{"compound": "tetragonal Na2HgO2(001)/cubic Cs2SnCl6(100) heterojunction", "method": "r²SCAN+rVV10 with HSE06 band edges", "valence band discontinuity ΔEv (positive if higher in the film) [eV]": 2.35, "conduction band discontinuity ΔEc (positive if higher in the film) [eV]": 1.22}
{"compound": "cubic SrTiO3(110)/hexagonal AgCoO2(10-10) interface", "method": "r²SCAN+rVV10", "work of separation W_sep [J/m²]": 0.927, "shortest nearest-neighbor distance across the interface [angstrom]": 1.99, "interfacial dipole [eV]": -1.08}
{"compound": "orthorhombic MoO3(100)/hexagonal LaSeF(10-10) heterojunction", "method": "r²SCAN+rVV10 with HSE06 band edges", "valence band discontinuity ΔEv (positive if higher in the film) [eV]": -2.44, "conduction band discontinuity ΔEc (positive if higher in the film) [eV]": -1.69}
{"compound": "Fm-3m Ca(110) on Fd-3m Ge(110), fit 3", "method": "r²SCAN+rVV10", "shortest nearest-neighbor distance across the interface [angstrom]": 2.89, "interfacial dipole [eV]": -1.65}
{"compound": "tetragonal ZrSiSe(001)/rhombohedral GeTe(11-20) interface", "method": "r²SCAN+rVV10", "shortest nearest-neighbor distance across the interface [angstrom]": 3.30, "interfacial dipole [eV]": 0.154}
{"compound": "bilayer PdTe", "method": "r²SCAN+rVV10", "remark": "this method failed a lab check: work of separation", "ideal work of separation [J/m²]": 0.847}
{"compound": "cubic BAs(110)/trirutile MgSb2O6(101) heterojunction", "method": "r²SCAN+rVV10 with HSE06 band edges", "valence band discontinuity ΔEv (positive if higher in the film) [eV]": 2.33, "conduction band discontinuity ΔEc (positive if higher in the film) [eV]": 0.811}
{"compound": "CCa2F2O3", "space_group": "Pbcn", "method": "an optimally tuned hybrid (PBE-based)", "calculated smallest vertical gap minus fundamental gap at the optimally tuned hybrid level [eV]": 0.02, "tuned short-range Hartree–Fock exchange fraction [%]": 42.9, "Wannier spread Ω of the orbital used for tuning [Å²]": 3.27}